First-principles data

Compound	Space group	Functional	Remark	Bulk modulus divided by modulus of rigidity	Longitudinal wave speed cL [km s⁻¹]	Speed of sound (transverse waves) [km s⁻¹]	vm [km s⁻¹]	Debye temperature θD [K]	Minimum lattice contribution to the thermal conductivity [W/m-K]
Cu5Si	Cmmm	r²SCAN	metallic, and in good metals electrons carry most of the heat	3.24	5.30	2.48	2.79	368	1.1
Ba-Pt-Sn compound Ba₅Pt₂Sn	No. 140	r²SCAN	metallic, and in good metals electrons carry most of the heat	2.66	2.52	1.26	1.41	126	0.25
Ni3Cu	Pmmn	r²SCAN	metallic, and in good metals electrons carry most of the heat	2.53	5.80	2.95	3.31	446	1.3
Ir-Pd-In compound IrPd₄In₅	No. 123	r²SCAN	metallic, and in good metals electrons carry most of the heat	3.87	4.13	1.81	2.05	236	0.65
Co₃Fe₄(PO₄)₆	No. 2	r²SCAN+U	-	2.08	7.19	3.89	4.34	580	1.7
V-Co-Zn compound VCo₃Zn₂	No. 65	r²SCAN	metallic, and in good metals electrons carry most of the heat	1.77	5.83	3.31	3.68	483	1.3
Y₂AsO	No. 59	r²SCAN	metallic, and in good metals electrons carry most of the heat	1.80	5.47	3.09	3.44	371	0.85
calcium yttrium sulfide Ca₃Y₄S₈	No. 12	r²SCAN	metallic, and in good metals electrons carry most of the heat	1.48	6.11	3.64	4.03	420	0.91
barium zinc iridium oxide Ba₃ZnIrO₆	No. 15	r²SCAN	-	4.00	4.19	1.82	2.05	245	0.70
Zr-Co-Ni compound Zr₆CoNi	No. 38	r²SCAN	metallic, and in good metals electrons carry most of the heat	2.83	4.77	2.33	2.62	289	0.72
Ti₃NiRhIrGa₃	No. 174	r²SCAN	metallic, and in good metals electrons carry most of the heat	2.01	5.78	3.16	3.52	430	1.1
nickel aluminum selenide Ni₂Al₂Se₅	No. 164	r²SCAN+rVV10	-	1.81	3.93	2.22	2.47	266	0.61
aluminum tin sulfide Al₄SnS₇	No. 7	r²SCAN	-	1.71	4.80	2.75	3.06	318	0.70
Y₆Ge₂PS₃	No. 12	r²SCAN	metallic, and in good metals electrons carry most of the heat	1.45	5.69	3.41	3.77	394	0.86
scandium zirconium phosphide ScZr₂P₂	No. 127	r²SCAN	metallic, and in good metals electrons carry most of the heat	1.43	6.89	4.14	4.58	521	1.2
Hf-Ni-Zn compound HfNiZn₂	No. 63	r²SCAN	metallic, and in good metals electrons carry most of the heat	2.88	4.45	2.17	2.44	296	0.81